DFT results

hexagonal Ba2PtCuSb2 [P-6m2], Ge atom occupying a Sb lattice site (Ge_Sb) (next to 3 Pt), 1 in 8
functional: r2SCAN+rVV10+SOC
substitution energy: 0.68 eV

tetragonal La4YSe5 [I4/mmm], P atom occupying a Se lattice site (P_Se) (next to 6 La), 1 in 25
functional: MACE-MPA-0 (machine-learned potential)
substitution energy: 0.39 eV

orthorhombic Ta3WIr4 [Pmmm], Au atom occupying an Ir lattice site (Au_Ir) (next to 4 Ir, 6 Ta and 2 W), 1 in 16
functional: LDA
remark: doubtful: it includes the strain energy of another functional's geometry
substitution energy: 1.07 eV

tetragonal InAlBi2 [I-42d], Sn atom occupying an In lattice site (Sn_In), 1 in 8
functional: PET-MAD-S 1.6 (machine-learned potential)
substitution energy: 0.42 eV

tetragonal CaPd4Ge2 [P42/mnm], Au atom occupying a Pd lattice site (Au_Pd), 1 in 16
functional: r²SCAN
substitution energy: 0.58 eV

cubic SrYIr4 [F-43m], Na atom occupying a Sr lattice site (Na_Sr), 1 in 4
functional: SevenNet-l3i5 (machine-learned potential)
substitution energy: 0.70 eV

monoclinic Ga2Al3P5 [C2], Cd atom occupying an Al lattice site (Cd_Al) (site 2 of 2), 1 in 9
functional: PET-MAD-S 1.6 (machine-learned potential)
substitution energy: 1.66 eV

Ga5Al3AsSb7 [Pmm2], Si substituting for Al (site 2 of 3), 1 in 6
functional: LAK
remark: doubtful: it includes the strain energy of another functional's geometry
substitution energy: 1.31 eV

Mn3Co2Pt2Ni5 [Pm], Au substituting for Pt (next to 4 Co, 4 Mn, 2 Ni and 2 Pt), 1 in 4
functional: PET-OMat-S (machine-learned potential)
substitution energy: 0.72 eV

cubic PdAsS [P213], Br atom occupying a S lattice site (Br_S), 1 in 8
functional: HSE
substitution energy: 0.77 eV

hexagonal HfZrNbN3 [P-6m2], Ti atom occupying a Hf lattice site (Ti_Hf), 1 in 8
functional: HSE
substitution energy: 0.08 eV

trigonal In3GaSe4 [P3m1], Pb atom occupying a Ga lattice site (Pb_Ga), 1 in 4
functional: LDA
remark: doubtful: it includes the strain energy of another functional's geometry
substitution energy: 1.15 eV

orthorhombic IrB [Cmcm], Mn atom occupying an Ir lattice site (Mn_Ir), 1 in 16
functional: GGA-PBEsol
substitution energy: 0.44 eV

HfTe3 [P21/m], I substituting for Te (site 1 of 3), 1 in 24
functional: rVV10
substitution energy: -0.49 eV

monoclinic Sr3CaAl8 [Cm], Zr atom occupying a Sr lattice site (Zr_Sr) (next to 12 Al, 1 Ca and 3 Sr), 1 in 9
functional: GGA-PBEsol
substitution energy: 0.19 eV

tetragonal BaZn6Si2 [P4/mmm], Hg atom occupying a Zn lattice site (Hg_Zn) (12-fold site), 1 in 24
functional: r2SCAN+D4
substitution energy: 0.07 eV